Calculated properties

Calculations on Na3Ce2PuS6 (C2/m) with r²SCAN yield a largest sphere-integrated spin magnetic moment of 4.74 μB. Calculations on Sc₄TaCo₅ (P4/mmm) with r²SCAN yield a largest sphere-integrated spin magnetic moment of 1.39 μB. With r²SCAN+U, we obtain for CoMnO₄ (P1̄) a largest sphere-integrated spin magnetic moment of 2.50 μB. Calculations on SrMnN2 (P21/c) with r²SCAN yield a largest sphere-integrated spin magnetic moment of 1.90 μB and a total energy of the lowest non-AM ordering minus that of the lowest AM ordering of -185 meV per magnetic atom.